First-principles data

Within PET-MAD-S 1.6 (machine-learned potential), Zr3Sn (space group Pmmn) is found to have an energy of formation of -0.38 eV per atom.
Within EV93, orthorhombic NaIn2I3 (space group Immm) is found to have a mean electronic relative permittivity of 5.255 and a long-wavelength refractive index (mean over directions) of 2.292.
Within PET-OMat-S+D3(BJ) (machine-learned potential), tetragonal Sc2CS (space group I-42d) is found to have a lowest optical phonon at the zone centre (negative if imaginary) of 122.3 cm⁻¹.
Within rVV10, trigonal In2GaTeSe2 (space group P3m1) is found to have an elastic constant C44 of 9.58 GPa and a Poisson's ratio (Hill average) of 0.281.
monoclinic gold(III) phosphate (AuPO4) (space group C2/c) was studied in PBEsol (remark: without LO-TO splitting), where its top optical phonon equals 1059 cm⁻¹.
CrFeB8 (space group P2/m) was studied in PET-OMAD-S (machine-learned potential), where its transverse speed of sound in a polycrystal equals 6.813 km/s and its elastic Debye temperature equals 1163 K.
tetragonal NaAg4Br5 (space group I4/mmm) (+1.6% biaxial strain in (001), no Poisson relaxation) was studied in PBEsol, where its energy relative to the unstrained cell equals 3.385 meV/atom and its mean in-plane stress, positive in tension equals 1.382 GPa.
monoclinic InGa2AlP4 (space group Pm) was studied in vdW-DF2, where its volume equals 24.0 Å³ per atom.
orthorhombic BaMgS2 (space group Pnma) was studied in HISS, where its calculated band gap equals 3.76 eV.
monoclinic KRbIn2As2O (space group Cm) (+2.25% shear deformation between [010] and [100]) was studied in HSE06, where its mean distance to the nearest neighbour equals 2.524 Å, its shortest distance from K to its first shell of neighbours equals 2.945 Å and its longest distance from K to its first shell of neighbours equals 2.947 Å.
rhombohedral LaAgGa2 (space group R-3m) was studied in r2SCAN, where its density equals 7.110 g/cm³, its mean distance to the nearest neighbour equals 2.786 Å, its lattice constant a equals 4.400 Å, its lattice constant c equals 16.14 Å and its mean distance from the Ag site to its 6 nearest neighbours equals 2.652 Å.
tetragonal Ti2RuZn (space group P4/mmm) (-1% [001] uniaxial strain) was studied in PBEsol, where its volume equals 14.5 Å³ per atom.
Within PET-MAD-S 1.6 (machine-learned potential), rock-salt NbC (space group Fm-3m) (+0.75% uniaxial strain along [111]) is found to have an energy relative to the unstrained cell of 0.296 meV/atom and a uniaxial stress, positive in tension of 1.226 GPa.
tetragonal NbTi3 (space group I4/mmm) was studied in PET-OMAD-S (machine-learned potential) (remark: doubtful: it relaxed to a cell whose proportions differ from the given one's by over 8%), where its volume equals 16.8 Å³ per atom.
BaCu4As2 (space group Cmmm) (at 20 GPa) was studied in HSE06, where its calculated band gap equals 0.00 eV.
cubic LiScRhSb (space group F-43m) was studied in r²SCAN50, where its calculated band gap equals 2.86 eV.